Simulation summary

zinc blende AsGa, W<sub>Ga</sub> defect, in the q = -1 charge state
functional: DFT-r2SCAN
remark: such values missed their lab check; one k-point can split like atoms by about 0.3 eV
As 3d core-electron binding energy shift ΔCEBE referenced to defect-free bulk (initial-state model, mean of 4 atoms at a distance of 2.4 Å from the defect centre): -0.51 eV